Within r2SCAN, the (11-20) surface of Mg4SSe3 [P-6m2] (6.7 Å film) is found to have an electron affinity χ of 2.80 eV. Within r2SCAN, the scandium tantalum niobium oxide Sc2TaNbO8 [Immm, #71] is found to have a theoretical energy gap of 2.68 eV. The (110) face of Hf-V-Rh compound Hf2VRh [P4/mmm, #123] (film 6.8 angstroms in thickness) was studied in PBE (remark: doubtful: it includes the strain energy of another functional's geometry), where its surface energy σ equals 2.10 J m-2. Within LDA, the (11-20) face of Ga5N2P2As [R3m, #160] (film 5.4 angstroms in thickness) is found to have an average distance from each atom to its closest neighbor of 2.071 Å, a distance between the top and bottom atomic planes of the slab of 4.557 Å and a shortest interatomic distance d_min of 1.846 Å. Within r2SCAN, the yttrium scandium indium nitride YScInN3 [Cm, #8] is found to have an a of 17.19 Å, a unit-cell edge length b of 3.328 Å and a c-axis length of 5.770 Å. Within PBEsol, manganese on the cobalt site in Co-Al compound CoAl6 [I4/mmm, #139] (1 out of 5) is found to have an energy of substitution of 0.84 eV. the indium scandium gallium oxide In2ScGaO6 [R3, #146] was studied in PBEsol, where its longitudinal sound speed in the polycrystalline material equals 6.644 km s⁻¹, its speed of sound (shear waves, polycrystal) equals 3.446 km s⁻¹ and its Debye temperature Θ_D from the average sound velocity equals 507.6 K. A freestanding sheet of indium monosulfide [R3m, #160] (4L) was studied in r²SCAN+D4 (remark: doubtful), where its electron affinity χ equals 4.75 eV. Within PET-OMAD-S (machine-learned potential), lanthanum on the yttrium site in rock-salt yttrium antimonide [Fm-3m, #225] (1 out of 16) is found to have an energy of substitution of 0.43 eV. Cr substituting for Nb in NbP [P-6m2] (under +1.5% of biaxial strain in the (0001) plane, 12.5% Cr) was studied in PBEsol, where its density of states N(E) averaged over approximately E_F ± 0.4 eV equals 0.369 states/eV per atom. The (100) face of Sr-Al compound SrAl4 [I4/mmm, #139] (film 4.4 angstroms in thickness) was studied in PBE+D3 (remark: doubtful), where its density of states N(E) averaged over approximately E_F ± 0.2 eV equals 0.604 states/eV per atom. Within PBE, TiAu4 [I4/m] (remark: doubtful) is found to have a density of states N(E) averaged over approximately E_F ± 0.2 eV of 0.463 states/eV per atom.